When Si-N bond breaking by F⁻(aq) in SiCN modeled as a Si(CH3)2(NH2)-NHSiH3 cluster (associative pathway, 3 additional explicit waters, etchant concentration 1 mol/L) is calculated with ωB97M-V/C-PCM//B3LYP-D4 (remark: this method missed its lab check; ωB97M-V's Si-N barriers are far below those from measured etch rates), the activation free energy at 25 °C (largest rise from the reactants or any earlier minimum) is 98.8 kJ/mol and the log10 of the per-bond transition state theory rate in s⁻¹ at 25 °C in 1 M etchant is -4.5.

When Si-Ge bond breaking by F⁻(aq) in SiGe modeled as a SiH2(OH)-Ge(GeH3)3 cluster (associative pathway, 3 additional explicit waters, etchant concentration 1 mol/L) is calculated with PBE0-D3(BJ)/SMD//B3LYP-D4 (remark: this method missed its lab check; ωB97M-V's barriers for Ge and SiGe are far above those from measured etch rates), the activation free energy at 25 °C (largest rise from the reactants or any earlier minimum) is 52.6 kJ/mol and the log10 of the per-bond transition state theory rate in s⁻¹ at 25 °C in 1 M etchant is 3.6.

When Si–N bond cleavage in Si(CH3)(NH2)2-NHSiH3 (a cluster model of SiCN) by H3PO4 in aqueous solution (associative pathway, 3 additional explicit waters, etchant concentration 1 mol/L) is calculated with ωB97M-V/C-PCM//B3LYP-D4 (remark: this method missed its lab check; probably overstates the barrier, as another protonated group would leave first; ωB97M-V's Si-N barriers are far below those from measured etch rates), the activation free energy at 25 °C (largest rise from the reactants or any earlier minimum) is 74.4 kJ/mol and the log10 of the per-bond transition state theory rate in s⁻¹ at 25 °C in 1 M etchant is -0.2.

When aqueous-phase Si–Ge bond scission in the SiGe cluster model SiH2(GeH3)-GeH3 by HF in the presence of acetic acid (1 M pre-complexed etchant, +3 explicit H2O, associative route) is calculated with ωB97M-V/C-PCM//B3LYP-D4 (remark: this method missed its lab check; ωB97M-V's barriers for Ge and SiGe are far above those from measured etch rates), the activation free energy at 25 °C (largest rise from the reactants or any earlier minimum) is 107.3 kJ/mol and the log10 of the pseudo-first-order Eyring rate constant per bond in s⁻¹ at 25 °C and 1 mol/L preassociated etchant is -6.0.

We ran r²SCAN-D4/SMD//B3LYP-D4 on the aqueous oxidation of the Si-Si bond of SiH(OH)-SiH2 in the ring SiH(OH)(SiH2)3 (a cluster model of amorphous silicon) by HO2⁻ (multistep oxidation in 1 M etchant with 3 extra explicit solvent waters) (remark: this method missed its lab check) and found that its activation free energy at 25 °C (largest rise from the reactants or any earlier minimum) is 26.7 kJ/mol and its log10 of the per-bond transition state theory rate in s⁻¹ at 25 °C in 1 M etchant is 8.1.

When the aqueous cleavage of the Si-O bond of Si(OSiH3)2Cl-OSiH3 (a cluster model of SiO2) by HF (3 further explicit waters, etchant at 1 mol/L, associative path) is calculated with ωB97M-V/SMD//B3LYP-D4 (remark: this method missed its lab check), the activation free energy at 25 °C (largest rise from the reactants or any earlier minimum) is 52.6 kJ/mol, the log10 of the per-bond transition state theory rate in s⁻¹ at 25 °C in 1 M etchant is 3.6 and the log k2 (Eyring, per bond, k2 in M⁻¹ s⁻¹, 25 °C, infinite dilution) is 3.6.

We ran LC-ωPBE-D3(BJ)/SMD//B3LYP-D4 on the aqueous-phase hydrolysis of the Al-O linkage by H3O⁺ in the Al(OH)F(H2O)-OAl(OH)2(H2O) cluster representing Al2O3 (hydrolysis reaction, 3 additional explicit waters, etchant concentration 1 mol/L) (remark: this method missed its lab check; the metal has fewer neighbors than in many solids, so may react far more easily than its film; the metal may hold too few waters; ωB97M-V's barriers on metals are below measured ones; forms with a further bridge, which can be much lower, were left out) and found that its activation free energy at 25 °C (largest rise from the reactants or any earlier minimum) is 61.0 kJ/mol and its log10 of the per-bond transition state theory rate in s⁻¹ at 25 °C in 1 M etchant is 2.1.

When the breaking of the Si–N bond by two molecules of aqueous HF in a SiF3-NHSiH3 cluster representing silicon nitride (1 M pre-complexed etchant, +3 explicit H2O, associative route) is calculated with r²SCAN-D4/SMD//B3LYP-D4 (remark: this method missed its lab check; rough, as its top isn't a saddle; ωB97M-V's Si-N barriers are far below those from measured etch rates), the activation free energy at 25 °C (largest rise from the reactants or any earlier minimum) is 41.6 kJ/mol and the log10 of the pseudo-first-order Eyring rate constant per bond in s⁻¹ at 25 °C and 1 mol/L preassociated etchant is 5.5.

We ran DLPNO-CCSD(T)/CBS//B3LYP-D4 plus ωB97M-V/SMD solvation on OH⁻-mediated Si–O bond scission in aqueous Si(CH3)3-OSi(OH)3 (a molecular model of a silylated oxide or low-dielectric-constant film) (associative pathway, 3 additional explicit waters, etchant concentration 1 mol/L) (remark: this method missed its lab check) and found that its activation free energy at 25 °C (largest rise from the reactants or any earlier minimum) is 86.2 kJ/mol and its log10 of the per-bond transition state theory rate in s⁻¹ at 25 °C in 1 M etchant is -2.3.

When the aqueous cleavage of the In-O bond of In(OH)2(H2O)-OSn(OH)3 (a cluster model of an oxide of In, Ga, Zn or Sn, such as IGZO or ITO) by H2O2 (keeping its O-O bond) (3 further explicit waters, etchant at 1 mol/L, a path on which the metal first binds the new group) is calculated with ωB97M-V/C-PCM//B3LYP-D4 (remark: this method missed its lab check; the metal has fewer neighbors than in many solids, so may react far more easily than its film; the metal may hold too few waters; ωB97M-V's barriers on metals are below measured ones; forms with a further bridge, which can be much lower, were left out), the activation free energy at 25 °C (largest rise from the reactants or any earlier minimum) is 52.9 kJ/mol and the log10 of the per-bond transition state theory rate in s⁻¹ at 25 °C in 1 M etchant is 3.5.

We ran ωB97M-V/SMD//B3LYP-D4 on Si-Ge bond breaking by HF2⁻(aq) in SiGe modeled as a SiH(GeH3)(OH)-GeH3 cluster (with 3 extra explicit water molecules and 1 M etchant, via an associative route other than the lowest route identified) (remark: this method missed its lab check; ωB97M-V's barriers for Ge and SiGe are far above those from measured etch rates) and found that its activation free energy at 25 °C (largest rise from the reactants or any earlier minimum) is 67.3 kJ/mol.

We ran LC-ωPBE-D3(BJ)/SMD//B3LYP-D4 on the aqueous cleavage of the Si-O bond of Si(OSiH3)2(OH)-OSiH3 (a cluster model of SiO2) by H2O2 (keeping its O-O bond) (3 further explicit waters, etchant at 1 mol/L, associative path) (remark: this method missed its lab check) and found that its activation free energy at 25 °C (largest rise from the reactants or any earlier minimum) is 92.3 kJ/mol and its log10 of the per-bond transition state theory rate in s⁻¹ at 25 °C in 1 M etchant is -3.4.

We ran LC-ωPBE-D3(BJ)/SMD//B3LYP-D4 on Si–O bond cleavage in Si(OSiH3)2(OH)-OSiH3 (a cluster model of SiO2) by H2SO4 in aqueous solution (1 M pre-complexed etchant, +3 explicit H2O, associative route) (remark: this method missed its lab check) and found that its activation free energy at 25 °C (largest rise from the reactants or any earlier minimum) is 69.1 kJ/mol and its log10 of the pseudo-first-order Eyring rate constant per bond in s⁻¹ at 25 °C and 1 mol/L preassociated etchant is 0.7.

When Si–O bond cleavage in SiH(OH)2–OSiH3 (HSQ cluster model) by HF2⁻ in aqueous solution (associative pathway, 3 additional explicit waters, etchant concentration 1 mol/L) is calculated with ωB97M-V/SMD//B3LYP-D4 (remark: this method missed its lab check), the activation free energy at 25 °C (largest rise from the reactants or any earlier minimum) is 36.3 kJ/mol, the log10 of the per-bond transition state theory rate in s⁻¹ at 25 °C in 1 M etchant is 6.4 and the log k2 (Eyring, per bond, k2 in M⁻¹ s⁻¹, 25 °C, infinite dilution) is 6.4.

When the SiH2(SiH3)-H + CH3COOOH reaction (Si-H oxidation in water, cluster model of Si) (3 additional explicit water molecules, 1 M etchant, single-step oxidation, alternative to the lowest pathway found) is calculated with r²SCAN-D4/SMD//B3LYP-D4 (remark: this method missed its lab check), the activation free energy at 25 °C (largest rise from the reactants or any earlier minimum) is 83.3 kJ/mol.

We ran LC-ωPBE-D3(BJ)/SMD//B3LYP-D4 on the aqueous cleavage of the Si-N bond of Si(OH)3-NHBH2 (a cluster model of SiBN) by water (3 further explicit waters, in pure water, an alternative to the lowest path found, direct path with no adduct) (remark: this method missed its lab check; ωB97M-V's Si-N barriers are far below those from measured etch rates) and found that its activation free energy at 25 °C (largest rise from the reactants or any earlier minimum) is 111.4 kJ/mol.

When neutral aqueous hydrolysis of the Si–O linkage in a Si(OSiH3)2(NH2)-OSiH3 cluster representing silicon oxynitride (alt. to lowest path found, associative mechanism, pure H₂O, 3 additional explicit H₂O) is calculated with r²SCAN-D4/SMD//B3LYP-D4 (remark: this method missed its lab check), the activation free energy at 25 °C (largest rise from the reactants or any earlier minimum) is 67.6 kJ/mol.

When Si-H scission by OH⁻ (aq., Si(OSiH3)2(SiH3)-H cluster for native Si oxide) (associative pathway, 3 additional explicit waters, etchant concentration 1 mol/L) is calculated with PBE0-D3(BJ)/SMD//B3LYP-D4 (remark: this method missed its lab check), the activation free energy at 25 °C (largest rise from the reactants or any earlier minimum) is 41.6 kJ/mol and the log10 of the per-bond transition state theory rate in s⁻¹ at 25 °C in 1 M etchant is 5.5.

When the aqueous cleavage of the Si-N bond of Si(NHSiH3)2(OH)-NHSiH3 (a cluster model of silicon nitride) by H2PO4⁻ (3 further explicit waters, etchant at 1 mol/L, a second alternative to the lowest path found, associative path) is calculated with ωB97M-V/SMD//B3LYP-D4 (remark: this method missed its lab check; ωB97M-V's Si-N barriers are far below those from measured etch rates), the activation free energy at 25 °C (largest rise from the reactants or any earlier minimum) is 73.5 kJ/mol.

We ran r²SCAN-D4/SMD//B3LYP-D4 on NH3-assisted hydrolysis of the Si–O bond in Si(CH3)3-OSiH3 (a low-k organosilicate cluster model) in aqueous solution (3 more waters included explicitly, 1 mol dm⁻³ etchant, proceeds directly with no adduct) (remark: this method missed its lab check) and found that its activation free energy at 25 °C (largest rise from the reactants or any earlier minimum) is 88.1 kJ/mol and its log10 of the per-bond transition state theory rate in s⁻¹ at 25 °C in 1 M etchant is -2.6.

We ran ωB97M-V/C-PCM//B3LYP-D4 on the aqueous cleavage of the Ge-Ge bond of Ge(GeH3)(OH)2-GeH3 (a cluster model of germanium) by two HF (3 further explicit waters, etchant at 1 mol/L, its parts already together, associative path) (remark: this method missed its lab check; a lower path may exist; ωB97M-V's barriers for Ge and SiGe are far above those from measured etch rates) and found that its activation free energy at 25 °C (largest rise from the reactants or any earlier minimum) is 152.5 kJ/mol and its log10 of the pseudo-first-order Eyring rate constant per bond in s⁻¹ at 25 °C and 1 mol/L preassociated etchant is -13.9.

We ran r²SCAN-D4/SMD//B3LYP-D4 on HF-facilitated water attack on cluster-modeled SiO2 (Si(OH)3-OSi(OH)3) with Si-O bond rupture in an aqueous medium (with 3 extra explicit water molecules and 1 M etchant, via an associative route other than the lowest route identified) (remark: this method missed its lab check) and found that its activation free energy at 25 °C (largest rise from the reactants or any earlier minimum) is 74.3 kJ/mol.

We ran PBE0-D3(BJ)/SMD//B3LYP-D4 on aqueous-phase rupture of the Si–O linkage in Si(OSiH3)F2-OSiH3, a cluster mimicking SiO2, by OH⁻ in the presence of N(CH3)4⁺ (extra explicit H2O: 3, etchant: 1 mol/L, preassociated, mechanism: associative, path: alternative to lowest found) (remark: this method missed its lab check) and found that its activation free energy at 25 °C (largest rise from the reactants or any earlier minimum) is 58.1 kJ/mol.

When the aqueous cleavage of the Si-N bond of Si(OH)3-NHSiH3 (a cluster model of silicon nitride) by H2O2 (keeping its O-O bond) (3 further explicit waters, etchant at 1 mol/L, an alternative to the lowest path found, associative path) is calculated with r²SCAN-D4/SMD//B3LYP-D4 (remark: this method missed its lab check; ωB97M-V's Si-N barriers are far below those from measured etch rates), the activation free energy at 25 °C (largest rise from the reactants or any earlier minimum) is 80.9 kJ/mol.